We ran DFT-PBEsol on rhombohedral GaTi2N (R3m) and found that its c-axis Drude plasma frequency is 2.716 eV, its direction-averaged resistivity scaling figure of merit (ρ0λ) is 14.90 10⁻¹⁶ Ω m², its in-plane ρλ product is 13.23 10⁻¹⁶ Ω m², its bulk resistivity × MFP, c direction is 19.92 10⁻¹⁶ Ω m², its E − E(P63/mmc) is 27.63 meV/atom and its Hill-averaged Poisson ratio is 0.220.
We ran rVV10 on NiTe (R-3m) (+2% uniaxial strain along [1-100], other dimensions held) and found that its lowest Γ-point phonon frequency excluding acoustic modes (imaginary reported as negative) is 70.77 1/cm.
In experiments on unstrained BN (cubic, F-43m), the band gap is 6.1 eV (single crystal, indirect, absorption onset, reflectance and transmittance). When BN (F-43m) (-1.5% uniaxial strain along [111], other dimensions held) is calculated with DFT-HSE06, the calculated VBM–CBM gap is 5.89 eV.
We ran vdW-DF-cx on cubic Ag7Si (Fm-3m) and found that its density of states N(E) averaged over approximately EF ± 0.2 eV is 0.244 states/eV per atom.
We ran DFT-PBEsol on cubic ordered AgI0.75Cl0.25 (Pm-3m) and found that its bulk modulus K is 49 GPa.
We ran GFN1-xTB (tight binding) on trigonal ordered AlP0.5As0.5 (P3m1) (on the lattice of Ga2PAs) (remark: without LO-TO splitting) and found that its highest phonon wavenumber at q = 0 (without LO–TO splitting) is 379 1/cm.
When monoclinic Au2Ge2BiSb (Pm) (+0.5% uniaxial strain along [001]) is calculated with DFT-HSE06 (remark: doubtful: it relaxed to a cell whose proportions differ from the given one's by over 8%), the average volume per atom is 22.7 Å³/atom.
We ran DFT-PBEsol on tetragonal PbLi2GeTe4 (I-42m) and found that its heat of formation is -0.44 eV/atom.
When orthorhombic BiAuRbCs (Ama2) (on the lattice of CsKAuBi) is calculated with DFT-HSE06, the calculated VBM–CBM gap is 1.47 eV.
When 8H-ZnS (P63mc) (-2.4% biaxial strain in the (10-10) plane) is calculated with Stillinger-Weber (force field), the lowest Γ-point phonon frequency excluding acoustic modes (imaginary reported as negative) is 37.01 1/cm.
We ran DFT-HSE06 on orthorhombic MoZrHf2Si2 (Fmm2) and found that its calculated VBM–CBM gap is 0.00 eV.
We ran HSE12 on rhombohedral SnBi2CaO6 (R3) and found that its bulk modulus K is 58 GPa.
When LaScNi4In2 (P-6m2) (on the lattice of LaYNi4In2) is calculated with DFT-r2SCAN, the intrinsic resistivity at 300 K is 30.6 uOhm cm.
When hexagonal VLiTe2 (P63/mmc) (on the lattice of LiNbTe2) is calculated with DFT-PBEsol, the calculated minimum direct energy gap is 0.469 eV.
We ran DFT-HSE06 on trigonal ordered Ba0.5Ca0.5CdAg (P-3m1) and found that its heat of formation is -0.30 eV/atom.
We ran RPA@r2SCAN on trigonal HfWNbC3 (P3m1) and found that its heat of formation is 0.07 eV/atom.